Si2H2Cl4 (P21/c) by r2SCAN+D3(BJ) → d_avg (Si site to first-shell neighbours) 1.473 Å